DFT results

* Sb2S2Se (No. 12), neutral Sb-site vacancy (3-fold site), 30-atom cell, μ_i = μ_i(pure element): rVV10 formation energy 2.47 eV